First-principles data

| formula | space group | system | method | d_NN(Te–Mo) at q = +1 [Å] | off-center distance of the Te dopant, charge state +1 [Å] | d_NN(Te–Mo) at q = 0 [Å] | off-center distance of the Te dopant, charge state 0 [Å] |
|---|---|---|---|---|---|---|---|
| beta-MoSi2 | P6_222 | Te(Si) | DD-RSH-CAM | 2.63 | 0.01 | 2.64 | 0.01 |